Computed values

Calculations on AgLi2Sb (space group Cmcm, No. 63) (+2.4% (001) biaxial strain) with PBE yield a strain energy of 3.877 meV/atom and a half-trace of the in-plane stress tensor (compression negative) of 1.273 GPa.
Calculations on ordered Ta0.5Nb0.5W2.5Mo0.5 (space group R3m, No. 160) (+1.6% (0001) biaxial strain, out-of-plane dimension fixed) with PBEsol yield a strain energy of 15.39 meV/atom and a half-trace of the in-plane stress tensor (compression negative) of 9.650 GPa.
With MEAM (force field), we obtain for CrFeNi2 (space group Pmmm) (+1.6% biaxial strain in the (001) plane) a strain energy of 5.270 meV/atom and a half-trace of the in-plane stress tensor (compression negative) of 4.553 GPa.
Calculations on wurtzite MgO (+3% (11-20) biaxial strain, out-of-plane dimension fixed) with PET-OMat-S (machine-learned potential) yield a strain energy of 15.84 meV/atom and a half-trace of the in-plane stress tensor (compression negative) of 6.617 GPa.
With MACE-MPA-0 (machine-learned potential), we obtain for Sr2RuSnO6 (space group C2/m) (-1% biaxial strain in the (100) plane) a strain energy of 2.191 meV/atom and a half-trace of the in-plane stress tensor (compression negative) of -2.677 GPa.
With PBEsol, we obtain for Mg3CdN2I2 (space group Cmm2) (+0.8% uniaxial strain along [010]) a strain energy of 0.443 meV/atom and a stress along the uniaxial loading direction (positive for tension) of 0.824 GPa.
Calculations on tetragonal ClLaO (space group P4/nmm, No. 129) (+1.5% (100) biaxial strain) with PET-OMAD-S (machine-learned potential) yield a strain energy of 3.660 meV/atom and a half-trace of the in-plane stress tensor (compression negative) of 1.818 GPa.
Calculations on Al2C3Hf5 (space group R-3m, No. 166) (-3.6% (0001) biaxial strain, out-of-plane dimension fixed) with PBE yield a strain energy of 55.01 meV/atom and a half-trace of the in-plane stress tensor (compression negative) of -16.55 GPa.
With PET-OMat-S+D3(BJ) (machine-learned potential), we obtain for zinc-blende AlAs (space group F-43m) (-1.5% biaxial strain in the (001) plane) a strain energy of 3.642 meV/atom and a half-trace of the in-plane stress tensor (compression negative) of -1.695 GPa.
With PET-OMat-S (machine-learned potential), we obtain for IrMg3 (space group P63/mmc, No. 194) (+4.5% (0001) biaxial strain) a strain energy of 36.31 meV/atom and a half-trace of the in-plane stress tensor (compression negative) of 6.549 GPa.
With PBE, we obtain for HfGeO4 (space group Cmmm) (+5.4% shear strain between [001] and [100]) a strain energy of 15.38 meV/atom and a σ_shear of 7.963 GPa.
With rigid-ion Morse (force field), we obtain for O4SiTi (space group P2, No. 3) ([001] axis strained uniaxially by -1.5%) a strain energy of 0.695 meV/atom and a stress along the uniaxial loading direction (positive for tension) of -0.904 GPa.
With Tersoff (force field), we obtain for 2H-CSi ([0001] axis strained uniaxially by -1.5%) a strain energy of 4.027 meV/atom and a stress along the uniaxial loading direction (positive for tension) of -8.589 GPa.
Calculations on β-tridymite O2Si (-3% strain along [1-100], no Poisson relaxation) with MACE-MPA-0 (machine-learned potential) yield a strain energy of 11.06 meV/atom and a stress along the uniaxial loading direction (positive for tension) of -6.892 GPa.
Calculations on a nanosheet of S4TaW (uniaxially strained in-plane by +1.5%, normal to a shortest lattice vector, remaining dimensions unchanged) with MACE-MPA-0 (machine-learned potential) yield a strain energy of 2.417 meV/atom and a uniaxial stress as force per unit width (positive for tension) of 1.660 N/m.
With PET-OMat-S (machine-learned potential), we obtain for InGaAlSb3 (space group P3m1) (+1.5% uniaxial strain along [1-100]) a strain energy of 1.363 meV/atom and a stress along the uniaxial loading direction (positive for tension) of 0.905 GPa.
With PET-OMat-S (machine-learned potential), we obtain for ordered W0.375Mo0.625 (space group Cmm2, No. 35) ([100] axis strained uniaxially by +3.6%) a strain energy of 22.24 meV/atom and a stress along the uniaxial loading direction (positive for tension) of 12.15 GPa.
With PBEsol, we obtain for C5Si3Ti2 (space group R3m, No. 160) ([1-100] axis strained uniaxially by +0.8%) a strain energy of 0.699 meV/atom and a stress along the uniaxial loading direction (positive for tension) of 2.531 GPa.
With PET-OMAD-S+D3(BJ) (machine-learned potential), we obtain for P4S5 (space group P21/m) (+1.5% uniaxial strain along [001]) a strain energy of 0.426 meV/atom and a stress along the uniaxial loading direction (positive for tension) of 0.390 GPa.
Calculations on ordered Mg0.5Cd0.5WO4 (space group P2, No. 3) (+3.6% strain along [001], no Poisson relaxation) with PET-MAD-S 1.6+D3(BJ) (machine-learned potential) yield a strain energy of 11.74 meV/atom and a stress along the uniaxial loading direction (positive for tension) of 8.689 GPa.
With PBE, we obtain for a sheet of PtPdSe2S2 (+1% uniaxial strain along a shortest lattice vector) a strain energy of 0.709 meV/atom and a uniaxial stress as force per unit width (positive for tension) of 0.525 N/m.
With LDA, we obtain for ordered Zn0.5Hg0.5Se0.75Te0.25 (space group Pm, No. 6) ([100] axis strained uniaxially by +2.4%) a strain energy of 3.433 meV/atom and a stress along the uniaxial loading direction (positive for tension) of 1.761 GPa.
With PBE, we obtain for AlN6Sc5 (space group C2/m, No. 12) (+2% (001) biaxial strain) a strain energy of 11.01 meV/atom and a half-trace of the in-plane stress tensor (compression negative) of 8.075 GPa.
Calculations on ordered Si0.5Ge0.5 (space group Pmma, No. 51) (-0.5% (001) biaxial strain) with PBE yield a strain energy of 0.558 meV/atom and a half-trace of the in-plane stress tensor (compression negative) of -0.735 GPa.